When a C atom (bonded to 3 H and Si; one of 3 alike) of intact adsorbed SiMe3(NMe2) on bare zinc-blende ZnS(110) (coverage 0.82 per nm²) is calculated with HSE06 ΔSCF on r2SCAN+rVV10 geometries (remark: its lab check passed, but had no case like this), the C 1s binding energy (referenced to the vacuum level of the adsorbate-free surface, calibrated to one measured line) is 289.80 eV. We ran r2SCAN molecular dynamics on the Sb primary knock-on atom (PKA) in antimony telluride (tetradymite structure, bonded to 6 Te, 140-atom cell at 0 K, at r2SCAN+rVV10's lattice, kicked along [-1 0.39 0.61 0.14], 19° from pointing at a bonded neighbour, on a line that passes 1.0 Å from the Te atom 2.8 Å ahead, one trajectory after a recoil of 20.6 eV) and found that its E_kin of the PKA at 859.51 fs is 0.02 eV and its E_kin of the PKA at 1294.51 fs is 0.11 eV. We ran LAK on r2SCAN geometries on a Ga atom (bonded to 5 O; 2.72 Å from the defect) at interstitial H (charge +1; as a hydroxyl; nearest metals Ga at 2.2 Å, Zn at 2.4 Å, Ga at 2.7 Å, In at 2.8 Å and In at 2.9 Å) in amorphous In-Ga-Zn oxide (In:Ga:Zn = 1:4:1) (remark: such values missed their lab check; a learned potential made the glass) and found that its C_Q(⁷¹Ga) is 16.2 MHz. When the gas-phase reaction VMeCl3 → VCl3 + Me is calculated with a collision-limit estimate on CCSD(T)//PBE0-D3(BJ) (remark: not checked against measurements; the program warned about an electronic state), the upper limit of log10 k∞ (k∞ in s⁻¹) at 200 °C is -2.2, the upper limit of log10 k∞ (k∞ in s⁻¹) at 300 °C is 1.2 and the upper limit of log10 k∞ (k∞ in s⁻¹) at 400 °C is 3.7. When a surface O atom (bonded to H and Zn, and to Sn of the adsorbate; donating an H bond to O; 0.6 Å above the adsorbate-free surface's top heavy atom) beside the adsorbed product of the step O-H* + Sn(iPr)(NMe2)3 → O-Sn(iPr)(NMe2)2* + HNMe2 on hydroxylated wurtzite ZnO(0001) (5.6 bridging OH/nm²) (coverage 0.92 per nm²) is calculated with HSE06 ΔSCF on r2SCAN+rVV10 geometries (remark: its lab check passed, but had no case like this; the slab has an unscreened polarization field; the slab's own field lowers the top's lines by roughly 0.2 eV against the substrate's; the product may have lower forms), the O 1s binding energy (referenced to the vacuum level of the adsorbate-free surface, calibrated to one measured line) is 534.74 eV and the O 1s CLS relative to the substrate component is 1.63 eV. We ran r2SCAN+rVV10//rev-vdW-DF2 on the reaction SiH3N(CH3)2* → SiH2N(CH3)2* + H* on Si-terminated C54-TiSi2(111) precovered with 4.4 CH3CH(CH3)O per nm² (1.36 nm² cell) (remark: the same calculation in rev-vdW-DF2 missed its lab check on clean surfaces' barriers; the surface itself rearranges; the layer rearranges into a lower form than its reference; an adsorbed state may be short-lived; it may split as it lands; the layer has a lower arrangement that the search missed; counts from the reactant's rearranged layer; the top may be too high, as its layer is in a higher form than the reactant's; the search may have missed a lower arrangement of the layer) and found that its E_TS − E_IS, with the adsorbed reactant as initial state is 1.67 eV. We ran r2SCAN+rVV10 on a freestanding Hf0.5Zr0.5O2 membrane with (111) faces and 10 cation layers, derived from the polar oIII polymorph (Pca2_1) (polar axis c, Hf and Zr in alternate planes, with 4 H2O taken up on each face and 1 × (H⁺ taken off on the positive face and H⁺ added on the negative face) per 45 Å² cell) (remark: not checked against measurements; some molecules are loosely bound and turn easily; sensitive to the arrangement of H) and found that its vacuum level difference between the polar faces (positive minus negative) is 0.84 eV and its IP − IP_bare (each from the bulk valence band edge and averaged over both faces) is -1.84 eV. We ran ωB97X-D3(BJ) on the gas-phase ligand exchange Ti(N(CH3)2)4 + BCl3 → Ti(N(CH3)2)3Cl + BCl2N(CH3)2 and found that its Δ_rS(298 K, 1 bar) is 0.3 J/(mol K) and its ΔZPE_rxn is 9.3 kJ mol⁻¹. We ran PBEsol on rescaled r2SCAN geometries on cleavage through a sheet of Sc on Cu sites in the (100) plane of Cu (Fm-3m) (3.92 Sc per nm² or 1 per 4 primitive cells of the plane, neutral cell, cut between atomic planes 1.79 Å apart) (remark: the same calculation in r2SCAN missed its lab check) and found that its change in relaxed work of separation per Sc atom (bulk-to-surface segregation energy, negative if embrittling) is -0.61 eV and its change in relaxed work of separation ΔW_sep/W_sep,0 relative to the pure crystal is -10.5 %. When the band of the Ga-Cl stretch of Cl bonded to Ga (one mode per cell) at the reacting site after the step HfCl4 → HfCl3* + Cl* on adsorbate-free GaN(10-10) (1.0 nm² cell) is calculated with rev-vdW-DF2 (remark: the product may have lower forms), the average length of the stretching bonds is 2.209 Å. We ran r2SCAN ΔSCF on r2SCAN+rVV10 geometries on a Co atom (in C8H17CoN2; bonded to 2 N, and to 2 O of the surface) of the adsorbed product of the step O-H* + Co(iPr-amd)2 → O-Co(iPr-amd)* + HiPr-amd (iPr-amd = N,N'-diisopropylacetamidinato) on OH-terminated α-cristobalite SiO2(101) bearing 4.9 single Si–OH groups per square nanometer (coverage 0.61 per nm²) (remark: not checked against measurements; the product may have lower forms; about the mean of a spin-split line; functionals disagree widely; less sure for a transition metal in a compound) and found that its initial-state part of the Co 2p3/2 shift (relative to Co bonded to 7 C in gaseous CoCp(CO)2) is 0.01 eV. We ran harmonic transition-state theory on optB88-vdW//rev-vdW-DF2 on the reaction Al(N(CH3)2)(iPr-amd)* → Al(iPr-amd)* + N(CH3)2* on Al/Cu-terminated η2-CuAl(001) (axes b < c < a) (iPr-amd: N,N'-diisopropylacetamidinate) (remark: the same calculation in rev-vdW-DF2 missed its lab check on barriers) and found that its log₁₀ of the forward rate constant k_f (s⁻¹) at 200 °C is 3.6, its log₁₀ of the forward rate constant k_f (s⁻¹) at 300 °C is 5.5, its log₁₀ of the forward rate constant k_f (s⁻¹) at 400 °C is 6.8 and its log10 of the reverse rate constant in s⁻¹ at 300 °C, per site at unit coverages is 9.2. We ran r2SCAN on a lithium dopant on an aluminum site complexed with a hydrogen interstitial in wurtzite aluminum nitride (charge -1, C3v symmetry, local vibrational mode: the highest of 2, mainly a stretch of N-H) and found that its Δω_harm (H→D at the defect) is -975.1 cm-1, its harmonic H/D frequency ratio with the defect's H replaced by D is 1.375 and its change in harmonic vibrational frequency upon ¹⁵N labeling of one ¹⁴N located 1.01 Å from the H of the defect is -6.7 cm-1. When a palladium dopant on a silicon site in trimolybdenum silicide (Pm-3n) is calculated with PBEsol on r2SCAN geometries (remark: not checked against measurements), the heat of solution of palladium (references: bulk Pd and bulk Si) is 1.53 eV. We ran RPBE//rev-vdW-DF2 on the reaction Pt(CH3)2(cod)(g) + (CH3)3CNH2(g) → Pt(s) + CH3C(CH2)NH2(g) + 11/2 C2H4(g) (cod: 1,5-cyclooctadiene) (remark: this method missed its lab check, putting depositions too far uphill) and found that its reaction energy (electronic) is 2.41 eV, its Gibbs reaction energy at 200 °C, all gases at 1 bar each is -1.71 eV, its Gibbs reaction energy at 300 °C, all gases at 1 bar each is -2.49 eV and its Gibbs reaction energy at 400 °C, all gases at 1 bar each is -3.25 eV. We ran LAK on r2SCAN geometries on an O atom (bonded to 2 In, 1 Ga and 1 Zn; 3.48 Å from the defect) at an O vacancy (charge 0; the missing O was bonded to 1 In and 2 Ga; nearest metals In at 1.4 Å, Ga at 1.8 Å, Ga at 2.3 Å, In at 3.5 Å and In at 3.5 Å) in amorphous phase of In-Ga-Zn-O with 3:1:1 cation stoichiometry (remark: such values missed their lab check; a learned potential made the glass; it may ionize in a larger cell) and found that its electric quadrupole coupling constant C_Q of the O-17 nucleus is 2.99 MHz. When the reaction Si-H + H2S → Si-SH + H2 of one molecule with one Si-H bond in hydrogenated amorphous silicon carbide (SiC:H) with 42% H (modelled as Si40C44H60) (lowest found in a search over such bonds) is calculated with rev-vdW-DF2 on r2SCAN+rVV10 geometries (remark: the same calculation in r2SCAN+rVV10 missed its lab check on reaction energies; the glass is a bond-switching model), the reaction energy ΔE (from the isolated molecule and bare glass, byproduct released as gas, negative if favorable) is -0.75 eV. We ran r2SCAN+rVV10 on rescaled r2SCAN geometries on one He atom captured by the Al monovacancy in ScAl (Pm-3m) (remark: not checked against measurements) and found that its log10 of the vacancy concentration per host atom required to trap 50% of the He at 100 °C is -20.0, its log10 of the vacancy concentration per host atom required to trap 50% of the He at 400 °C is -11.3 and its log10 of the vacancy concentration per host atom required to trap 50% of the He at 800 °C is -7.3. When an ordered monolayer of the amine C18H39N (R-NH2 → RNH2*, R = octadecyl) on Pd(111) (clean surface) (5.09 molecules per nm², 1 per cell) is calculated with rev-vdW-DF2 (remark: this kind of calculation missed its lab check; r2SCAN+rVV10's magnetism here may be an artefact; such tilts were far too large), the chain tilt with respect to the substrate normal is 32 deg. When a platinum dopant on a germanium site in α-germanium selenide (Pnma) (with the pure elements as reservoirs) is calculated with rev-vdW-DF2 with HSE06 band edges (remark: not checked against measurements), the defect formation energy with E_F halfway between the VBM and CBM is 1.11 eV and the most stable charge state with the Fermi level at midgap is 0.00 e. We ran r2SCAN on a scandium dopant on a titanium site in rutile (titanium dioxide) (charge -1) and found that its O Bader charge (mean of 6 atoms, 2.1 Å from defect centre) is -1.19 e, its Ti Bader charge (mean of 2 atoms, 3.0 Å from defect centre) is 2.33 e, its O Bader charge (mean of 4 atoms, 3.5 Å from defect centre) is -1.18 e and its Ti Bader charge (mean of 3 atoms, 3.5 Å from defect centre) is 2.33 e. We ran LAK on r2SCAN geometries on an O atom (bonded to 2 In, 1 Ga and 1 Zn; 3.07 Å from the defect) at an O vacancy holding one H (charge +1; as H on metal; the missing O was bonded to 2 In and 2 Zn; nearest metals Zn at 2.0 Å, In at 2.3 Å, In at 2.3 Å, Zn at 3.0 Å and Zn at 3.1 Å) in amorphous phase of In-Ga-Zn-O with 2:1:3 cation stoichiometry (remark: such values missed their lab check; a learned potential made the glass) and found that its electric quadrupole coupling constant C_Q of the O-17 nucleus is -2.72 MHz. When the product adduct in the gas-phase ligand-exchange reaction of WOF4 with GeH4 to give WH(O)F3 and GeH3F (singlet) is calculated with PW6B95-D3(BJ)//ωB97X-D3(BJ) (remark: not checked against measurements), the ΔH_298 with respect to the isolated reactants is 30.4 kJ mol⁻¹. When InN:Te (P6₃mc) with [Te] = 8.9×10²⁰ cm⁻³ (2.78% of N sites) (periodic array of neutral dopants, at the undoped r2SCAN lattice, no spin-orbit coupling) is calculated with HSE06 on r2SCAN geometries (remark: this method missed its lab check), the Fermi level position above the VBM is 2.136 eV, the increase in the optical gap ΔE_g,opt is 1.646 eV, the optical (conductivity) effective mass of electrons is 0.381 mₑ and the unscreened plasma frequency is 1.80 eV. When H at an interstitial site in amorphous In-W oxide (In:W = 14:1 at. ratio) (156-atom sample no. 3) is calculated with HSE06 (relaxed in HSE06) + transition-state theory with r2SCAN prefactors (remark: a learned potential made the glass; the activation energy is too high, to judge by measurements on In-Ga-Zn oxides), the common logarithm of the defect's diffusion coefficient in cm² s⁻¹, charge state +1, 100 °C is -19.2, the common logarithm of the defect's diffusion coefficient in cm² s⁻¹, charge state +1, 200 °C is -15.5, the common logarithm of the defect's diffusion coefficient in cm² s⁻¹, charge state +1, 300 °C is -13.1 and the common logarithm of the defect's diffusion coefficient in cm² s⁻¹, charge state +1, 400 °C is -11.4. When a zinc dopant on a germanium site in ordered GeSe0.75S0.25 (P-1) (an ordered alloy, on the 2i site with 1 S + 2 Se neighbours at a mean 2.53 Å, with the pure elements as reservoirs) is calculated with rev-vdW-DF2 with HSE06 band edges (remark: not checked against measurements), the defect formation energy with E_F halfway between the VBM and CBM is -0.08 eV and the most stable charge state with the Fermi level at midgap is 0.00 e. When a phosphorus dopant on a silicon site in zirconium silicate (I41/amd) (net spin 1 μB at charge 0 and 0 μB at charge -1, in a metastable form at charge 0) is calculated with HISS (remark: one charge is never the lowest (negative U); it has rearranged away from the named sites; a lower electronic state was found; one vibration describes it poorly; such barriers missed their lab check, and real ones can be far lower), the classical electron capture barrier at charge 0 from the configuration coordinate diagram is 0.11 eV, the Marcus barrier for conduction-band electron capture by the 0 charge state is 0.04 eV, the hole capture barrier E_b (classical, CCD, initial charge state q = -1) is 1.87 eV and the ΔE_b for h⁺ capture (Marcus), initial charge state -1 is 0.60 eV. When a bilayer of GaSe-type Ga2SeTe (Te-Ga-Ga-Se from the bottom) on ZrSe2 in AbC BaaB stacking (sites lettered from the bottom, anions in capitals, strained to a common lattice) is calculated with rev-vdW-DF2 (remark: not checked against measurements; rough, as the gap is nearly or fully closed), the electrostatic potential offset between vacuum plateaus (top minus bottom) is -20.6 mV, the interlayer shear phonon frequency with the layers treated as rigid is 10.5 cm-1 and the interlayer breathing mode of rigid layers is 27.0 cm-1. When the band of the Ti-Cl stretch of Cl bonded to Ti (one mode per cell) at the reacting site before the step TiCl3* → TiCl2* + Cl* (earlier: TiCl4 dissociates at its bond to Cl) on bare Rh(111) (1.0 nm² cell) is calculated with PBEsol (remark: such values missed their lab check in r2SCAN+rVV10), the vibrational frequency in the harmonic approximation is 438 cm-1. When gaseous Te(SiH3)Cl (name: chloro(silyl)tellurium) is calculated with binary-encounter-Bethe (BEB) theory on G0W0 levels//ωB97X-D3(BJ) (remark: not checked against measurements), the ⟨σ_ion v⟩ for Maxwellian electrons at kT_e = 2 eV is 6.9e-16 m³/s, the ⟨σ_ion v⟩ for Maxwellian electrons at kT_e = 3 eV is 4.7e-15 m³/s, the ⟨σ_ion v⟩ for Maxwellian electrons at kT_e = 5 eV is 2.6e-14 m³/s and the ⟨σ_ion v⟩ for Maxwellian electrons at kT_e = 10 eV is 1.2e-13 m³/s. We ran HSE06 on an O vacancy near the interface of SiO2 on Si0.5Ge0.5(001) strained to Si (0.4 Å into the amorphous SiO2 from interface 1, at a site bonded to 2 Si) (remark: one site in one model; one charge is only metastable; this method missed its lab check) and found that its (+2/+1) charge transition level above the VBM of Si0.5Ge0.5 is -0.11 eV, its E_C − E_t (+2/+1, Si0.5Ge0.5) is 0.85 eV, its (+2/+1) charge transition level above the a-SiO2 VBM is 3.90 eV, its (+2/+1) charge transition level below the CBM of amorphous SiO2 is 3.57 eV, its (+2/0) charge transition level above the VBM of Si0.5Ge0.5 is -1.56 eV and its E_C − E_t (+2/0, Si0.5Ge0.5) is 2.29 eV. When an H atom (of a hydroxyl; nearest O at 0.966 and 2.57 Å; its O has Ga at 1.96 Å (which has 5 O), Ga at 1.97 Å (6 O), Ga at 2.33 Å (5 O)) at interstitial H (charge -1; as a hydroxyl; nearest metals Ga at 2.5 Å, Ga at 2.6 Å, Ga at 2.9 Å, Ga at 3.2 Å and Ga at 3.2 Å) in amorphous Ga2O3 (a-Ga2O3) is calculated with LAK on r2SCAN geometries (remark: such values missed their lab check, which had only other elements; a learned potential made the glass; it may ionize in a larger cell; metals trap two of the electrons), the ²H quadrupolar coupling constant (C_Q) is 0.296 MHz and the asymmetry η_Q of the quadrupole coupling tensor is 0.05.